Calculated properties

1. a 5-layer stack of MoS2 in AbA BaB AbA BaB AbA stacking, sites lettered from the bottom, anions in capitals: optB86b-vdW (remark: not checked against measurements) van der Waals gap between the facing atomic planes of layers 1 and 2 from the bottom 3.058 angstrom, van der Waals gap between the facing atomic planes of layers 2 and 3 from the bottom 3.057 angstrom, van der Waals gap between the facing atomic planes of layers 3 and 4 from the bottom 3.057 angstrom, van der Waals gap between the facing atomic planes of layers 4 and 5 from the bottom 3.058 angstrom
2. Si(100)-(2×1), with one H on each dimer atom, carrying the product of Mo(CO)6 → Mo(CO)5* + CO, H2 adsorbed, in-plane cell area 1.18 nm²: transition-state theory on HSE06-D3(BJ)//r2SCAN+rVV10 (remark: not checked against measurements) Arrhenius activation energy of molecular desorption at 250 °C 0.00 eV, log10 of the molecular desorption rate constant in s⁻¹ at 150 °C 12.0, log10 of the molecular desorption rate constant in s⁻¹ at 250 °C 12.0, log10 of the molecular desorption rate constant in s⁻¹ at 350 °C 12.0, log10 of the molecular desorption rate constant in s⁻¹ at 450 °C 12.0
3. gas-phase ion-pair formation e⁻ + YH(OEt)2 → YH(OEt)⁺ + OEt⁻ + e⁻: r2SCAN-D4//ωB97X-D3(BJ) (remark: not checked against measurements) thermodynamic energy threshold E_thr at 0 K 8.82 eV
4. cobalt atom replacing ruthenium at the Σ3 [1-10](111) symmetric tilt grain boundary in RuAl of CsCl type, substitutional at a Ru site 2.6 Å from the GB plane, one solute per 0.62 nm²: r2SCAN (remark: not checked against measurements) impurity segregation energy with respect to a substitutional lattice site in bulk RuAl (negative if bound) 0.11 eV
5. interstitial Si inside the layer in free-standing monolayer 2H-MoSe2: rev-vdW-DF2 (remark: the same atoms are lower as another defect; such values missed their lab check) (+1/0) level relative to the valence band maximum -0.23 eV, (+1/0) level's depth below the conduction band minimum 1.73 eV, absolute (+1/0) transition level (vacuum level = 0) -5.77 eV
6. nitrogen substituting for oxygen in amorphous indium gallium zinc oxide (In:Ga:Zn = 5:1:6), at an O site with original Zn–O bonds of 2.02 and 2.03 Å and In–O bonds of 2.17 and 2.19 Å: r2SCAN (remark: a learned potential made the glass; not checked against measurements, and a related check on crystals missed; the RPA puts such levels lower in energy; one site in one model; in a larger cell the conduction band may take its electrons) (+1/−1) level's depth below the conduction band minimum 0.18 eV
7. hydrogenated amorphous silicon (a-Si:H) containing 10% hydrogen (H12Si108 supercell), reaction Si-Si + H2O → Si-OH + H-Si of one molecule with one Si-Si bond, for a typical Si–Si bond of 2.35 Å, with 4 Si neighbors on the attacked atom and 4 on the leaving atom, whose other bonds make angles of 98°, 100° and 102° with this bond: transition-state theory on r2SCAN+rVV10 (remark: not checked against measurements; a learned potential made the glass; other bonds change too; some cells of the glass have a lower form; may be several orders of magnitude too high; the highest of 3 saddles; no tunnelling or back reaction) base-10 logarithm of the per-bond reaction rate in s⁻¹ under equilibrium with the gas phase (p = 1 bar, T = 25 °C) -26.9
8. H2O on clean α-Al2O3(1-102), not dissociated, surface concentration 0.82E14 cm-2: HSE06-D3//r2SCAN+rVV10 energy of adsorption, negative when adsorption is favorable -1.52 eV